DFT results

hexagonal lanthanum oxide [P-3m1], under +1.8% shear between [11-20] and [1-100]; r²SCANh; calculated direct band gap 5.220 eV; strain-induced change in total energy 0.678 meV atom⁻¹; shear stress component 0.793 GPa; vs experiment: La2O3 (C-form, Ia-3): optical gap = 5.6 eV (film, onset of strong absorption, UV absorption edge)
SiC2N4 [Pn-3m], (111) plane strained biaxially by +3.6%; GW (G0W0@HSE06) (remark: doubtful: the step to a band edge, which was taken from another method's bands, may not hold here); calculated direct band gap 6.933 eV